Computed values

Within DFT-PBEsol, a (100) film of HfAu4Ga (about 7 Å thick ({110} on the underlying tetragonal axes), with Ag for the outermost Au) is found to have a density of states within about 0.2 eV of the Fermi energy of 0.528 states/eV per atom.
Mn2CoAl2B2 (Cmmm) was studied in HSE12s (remark: doubtful: the run may have ended in a false, metastable or unconverged electronic or spin state), where its density of states within about 0.2 eV of the Fermi energy equals 0.242 states/eV per atom, its spin polarisation of the electronic states near the Fermi level equals -40.90 % and its highest spin moment of any atom equals 1.378 μB.
the (110) MgScAu₂ surface (Fm3̄m) (7.0 Å slab) was studied in DFT (r2SCAN), where its density of states within about 0.2 eV of the Fermi energy equals 0.500 states/eV per atom.
Within DFT (r2SCAN), a (100) film of Pd2AuIn2 (about 11 Å thick (on the ordered crystal's own axes), with Cu for the outermost In) is found to have a density of states within about 0.2 eV of the Fermi energy of 0.344 states/eV per atom.
Within DFT-PBEsol, the (110) TiCu₂Ga surface (Fm3̄m) (6.3 Å slab) is found to have a density of states within about 0.2 eV of the Fermi energy of 0.774 states/eV per atom.
Within DFT (LDA), the (101) L10 VIr surface (17.4 Å slab) is found to have a density of states within about 0.2 eV of the Fermi energy of 0.717 states/eV per atom.
Within optB86b-vdW, the (311) surface of Mg3Ga (Pm-3m) (11.7 Å film) is found to have a density of states within about 0.2 eV of the Fermi energy of 0.423 states/eV per atom.
The (110) surface of IrPdCuGa (F-43m) (4.2 Å film) was studied in BEEF-vdW, where its density of states within about 0.2 eV of the Fermi energy equals 0.782 states/eV per atom.
Within DFT-PBEsol, the (010) La₃NPBi surface (P2₁/m) (6.5 Å slab) is found to have a density of states within about 0.2 eV of the Fermi energy of 0.360 states/eV per atom.
A (110) film of HfPd2In (about 10 Å thick, with Sn for the outermost In) was studied in DFT (r2SCAN), where its density of states within about 0.2 eV of the Fermi energy equals 0.486 states/eV per atom.
Within DFT-PBEsol, the (100) Ti₂W₂CN surface (I4̄m2) (6.3 Å slab) (remark: doubtful: this method may have relaxed the cell to another structure than the given one) is found to have a density of states within about 0.2 eV of the Fermi energy of 0.816 states/eV per atom.
A (100) film of HfWTi₂O₈ (thickness ≈ 10 Å, indexed as {100} in the underlying tetragonal cell) was studied in DFT-PBEsol, where its density of states within about 0.2 eV of the Fermi energy equals 0.343 states/eV per atom, its spin polarisation of the electronic states near the Fermi level equals 21.50 % and its highest spin moment of any atom equals 0.654 μB.
the (010) Au₂GeBi₂ surface (P1̄) (12.0 Å slab) was studied in hybrid DFT (HSE06), where its density of states within about 0.2 eV of the Fermi energy equals 0.376 states/eV per atom.
The (100) surface of Ag5Zn2Ga4 (C2/m) (9.2 Å film) was studied in DFT (r2SCAN), where its density of states within about 0.2 eV of the Fermi energy equals 0.378 states/eV per atom.
Within hybrid DFT (HSE06), the (010) Ti₂NbMo₃ surface (Amm2) (6.5 Å slab) is found to have a density of states within about 0.2 eV of the Fermi energy of 0.856 states/eV per atom.
the (101) SrLa₃Zn₂ surface (P4/mmm) (10.9 Å slab) was studied in HSEsol, where its density of states within about 0.2 eV of the Fermi energy equals 0.955 states/eV per atom.
Within DFT (r2SCAN), the (110) Pt₅PdZn₄ surface (P4/mmm) (7.9 Å slab) is found to have a density of states within about 0.2 eV of the Fermi energy of 0.477 states/eV per atom.
Within DFT (r2SCAN), ZrAuAl₂ (Cmcm) is found to have a density of states within about 0.2 eV of the Fermi energy of 0.560 states/eV per atom.
The (11-20) surface of Be2Hf (P6/mmm) (3.8 Å film) was studied in optB86b-vdW, where its density of states within about 0.2 eV of the Fermi energy equals 1.107 states/eV per atom.
Within DFT-PBEsol, the (110) surface of BaCaAu2 (Fm-3m) (5.3 Å film) (remark: doubtful) is found to have a density of states within about 0.2 eV of the Fermi energy of 0.726 states/eV per atom.
Within hybrid DFT (HSE06), a (100) film of VGeSb (thickness ≈ 7 Å, indices referred to the ordered cell, Nb substituted for the outermost V) is found to have a density of states within about 0.2 eV of the Fermi energy of 0.312 states/eV per atom, a spin polarisation of the electronic states near the Fermi level of -62.75 % and a highest spin moment of any atom of 1.367 μB.
Within hybrid DFT (HSE06), the (110) surface of RhZn (Pm-3m) (10.5 Å film) (remark: doubtful: the k-mesh, or the interpolation on it, may be too coarse) is found to have a density of states within about 0.2 eV of the Fermi energy of 0.380 states/eV per atom.
the (101̄0) LaNiIn surface (P6̄2m) (19.2 Å slab) was studied in GAM, where its density of states within about 0.2 eV of the Fermi energy equals 0.912 states/eV per atom.
Within DFT-PBEsol, the (11-20) surface of Ti2RhC (R-3m) (7.4 Å film) is found to have a density of states within about 0.2 eV of the Fermi energy of 0.776 states/eV per atom.